RPBE//rev-vdW-DF2 run on MoI4* + SiH3* → MoI3* + SiH3I* over the Mo/Si-terminated (110) surface of the tetragonal polymorph of MoSi2 (remark: this method puts whole depositions too far uphill) finished: reaction energy at infinite separation of the adsorbed species = 0.22 eV
rev-vdW-DF2 run on the reaction RhCp(CO)2* + H* → Rh(CO)2* + CpH* on Rh(100) (remark: this method puts whole depositions too far uphill; an adsorbate's ring lies on the surface, and has nearly left its metal) finished: reaction energy at infinite separation of the adsorbed species = -0.08 eV
rev-vdW-DF2 run on the reaction CH3C(C)O* → CH3CO* + C* on Pt(111) (remark: not checked against measurements) finished: reaction energy at infinite separation of the adsorbed species = 0.01 eV
rev-vdW-DF2 run on loss of one H atom from adsorbed SiH4 to the Ru(10-15) surface, leaving SiH3* and H*, at a silicon precoverage of 5.9 atoms per nm², 1.35 nm² cell (remark: not checked against measurements; it may split as it lands) finished: reaction energy at infinite separation of the adsorbed species = -1.10 eV
optB88-vdW//rev-vdW-DF2 run on Al(C2H5)Cl2* → Al(C2H5)Cl* + Cl* step on the (101) face of Al/Cu-terminated θ-CuAl2 (remark: this method puts whole depositions too far uphill) finished: reaction energy at infinite separation of the adsorbed species = 0.09 eV
rev-vdW-DF2//r²SCAN+rVV10 run on bare bixbyite Y2O3(111) surface, ligand transfer O* + MoF6 → O-MoF5* + F*, which hands F to a top Y atom (originally bonded to 5 O), 1.94 nm² cell (remark: not checked against measurements; its electronic state is in doubt) finished: ΔE_rxn (separated reactants → product) = -2.81 eV
r²SCAN+rVV10//rev-vdW-DF2 run on the reaction Ir(CH2CHCH2)* → Ir(CH2CCH2)* + H* on Ir(111) precovered with 5.8 N per nm², 1.03 nm² cell (remark: this method puts whole depositions too far uphill) finished: reaction energy at infinite separation of the adsorbed species = 1.17 eV
rev-vdW-DF2 run on Ni(C2H5)Cl(a) → NiCl(a) + C2H5(a) at the Al-terminated NiAl(100) surface (remark: this method puts whole depositions too far uphill) finished: reaction energy at infinite separation of the adsorbed species = -0.16 eV
rev-vdW-DF2 run on splitting of Al(C2H5)* into Al* and C2H5* on the Al-terminated (10-11) facet of Ni2Al3 (remark: this method puts whole depositions too far uphill) finished: reaction energy at infinite separation of the adsorbed species = -0.30 eV
rev-vdW-DF2 run on reaction HfCpCl3* → HfCl3* + (Cp)* on Hf/N-terminated HfN(100) (remark: this method puts whole depositions too far uphill) finished: reaction energy at infinite separation of the adsorbed species = 0.46 eV
rev-vdW-DF2 run on the reaction SiF2CH3* → CH3* + SiF2* on Co/Si-terminated CoSi2(110) (remark: not checked against measurements) finished: reaction energy at infinite separation of the adsorbed species = 0.27 eV
rev-vdW-DF2 on r²SCAN+rVV10 geometries run on a-SiOCN (11 at.% H, Si40O40N18C10H14 supercell), reaction Si-N + HBr → Si-Br + H-N of one molecule with one Si-N bond, at one 1.78 Å bond picked as typical, with the attacked Si bonded to 1 O, 2 N and 1 C, and the leaving N to 3 Si at angles of 109° and 126° to the bond (remark: the same calculation in r2SCAN+rVV10 missed its lab check on reaction energies; the glass is a bond-switching model; the attacked bond doesn't fully break) finished: E(product) − E(empty glass) − E(free molecule) = 0.71 eV
rev-vdW-DF2 run on the reaction Ru(C2H5)Cl(CO)3* + H* → RuCl(CO)3* + C2H6* on Al/Ru-terminated RuAl(110) (remark: this method puts whole depositions too far uphill; a ligand is bound by another atom than usual) finished: reaction energy at infinite separation of the adsorbed species = -0.02 eV
PBE0-D3(BJ) on r²SCAN+rVV10 geometries run on Y2Si2O7 with an amorphous structure, reaction Si-O + NH3 → Si-NH2 + H-O of one molecule with one Si-O bond, at one 1.64 Å bond picked as typical, with the attacked Si bonded to 4 O, and the leaving O to 2 Si and 1 Y at angles of 101° and 121° to the bond (remark: the same calculation in r2SCAN+rVV10 missed its lab check on reaction energies; a learned potential made the glass; other bonds change too; the search is unsure in glasses with a metal; includes a lasting rearrangement of the glass) finished: E(product) − E(empty glass) − E(free molecule) = 1.26 eV
RPBE//r²SCAN+rVV10 run on bare Ta(110), reaction Ti(NMe2)4 → Ti(NMe2)3* + NMe2* (dissociative adsorption), 1.23 nm² cell (remark: not checked against measurements) finished: reaction energy at the most stable site found, from separated reactants to product = -0.59 eV
rev-vdW-DF2//r²SCAN+rVV10 run on germanium (100)-(2×1) with a single hydrogen on each dimer atom, etch step (*Ge)2(*GeH)GeF + F(g) → (*Ge)(*GeH)GeF2 + *Ge• (F• breaking the Ge-Ge back bond), 1.28 nm² cell (remark: not checked against measurements; its electronic state is in doubt) finished: reaction energy from the separated reactants to the product, at the best site found = -3.47 eV
r²SCAN+rVV10 run on Si0.5Ge0.5(100)-(2×1), with one H on each dimer atom, etch step (*Ge)(*Si)(*SiH)GeH + Cl2(g) → (*Ge)(*SiH)GeHCl + *SiCl (Cl2 breaking the Ge-Si back bond), at the Ge that starts bonded to H at 1.54, Si at 2.40, Si at 2.46 and Ge at 2.44 Å, whose 2.40 Å bond breaks, 1.22 nm² cell (remark: not checked against measurements; one random arrangement of the alloy) finished: ΔE (separated reactants → product) = -1.96 eV
rev-vdW-DF2 run on the reaction HCHO* → HCO* + H* on Mo(110) precovered with 3.6 PF3 per nm², 1.12 nm² cell (remark: not checked against measurements) finished: reaction energy at infinite separation of the adsorbed species = -0.41 eV
r²SCAN+rVV10 run on hydrogenated amorphous silicon carbide (SiC:H) with 42% H (modelled as Si40C44H60), reaction Si-Si + CH3OH → Si-OCH3 + H-Si of one molecule with one Si-Si bond, at one 2.47 Å bond picked as typical, with the attacked Si bonded to 3 C and 1 Si, and the leaving Si to 3 C and 1 Si at angles of 94°, 119° and 126° to the bond (remark: this method missed its lab check on reaction energies; the glass is a bond-switching model) finished: E(product) − E(empty glass) − E(free molecule) = 0.70 eV
ωB97M-V//r²SCAN+rVV10 run on otherwise H-covered Si(001)-2×1 with rebonded SB steps, reaction SiCl4(g) → SiCl3* + Cl* (dissociative adsorption) at two neighbouring rebonded atoms at a step's foot (bare Si and bare Si), 4.73 nm² cell (remark: not checked against measurements) finished: reaction energy ΔE, separated reactants → product = -3.11 eV
rev-vdW-DF2 run on reaction Zr(CH3)Cp2* → ZrCp2* + CH3* on Si-terminated ZrSi2(021) (axes c < a < b) (remark: this method puts whole depositions too far uphill) finished: reaction energy at infinite separation of the adsorbed species = -1.15 eV
RPBE//rev-vdW-DF2 run on reaction Cu(P(CH3)3)(Cp)* + O* → Cu(P(CH3)3)* + cyclo[CH(O)CHCHCHCH]* on Cu(111) (remark: this method puts whole depositions too far uphill) finished: reaction energy at infinite separation of the adsorbed species = 0.25 eV
ωB97M-V//r²SCAN+rVV10 run on α-cristobalite SiO2(101) with single silanols (one OH per surface Si) at 4.9 per nm², reaction O-Sb(NMe2)2* + O → O-Sb(NMe2)(NMeCH2)* + OH (hydrogen abstraction by a radical; following O-H* + Sb(NMe2)3 → O-Sb(NMe2)2* + HNMe2; the grafted Sb is bonded to one O of the surface), 1.63 nm² cell (remark: not checked against measurements) finished: E_rxn (separated products vs. separated reactants) = -0.45 eV
r²SCAN+rVV10 run on InGaZnO4 with an amorphous structure, reaction Zn-O + HCl → Zn-Cl + H-O of one molecule with one Zn-O bond, mean over 3 typical bonds (remark: this method missed its lab check on reaction energies; a learned potential made the glass; the search is unsure in glasses with a metal; many such bonds gave no path; at some sites the attacked bond doesn't fully break; at some sites it includes a lasting rearrangement of the glass) finished: E(product) − E(empty glass) − E(free molecule) = 0.64 eV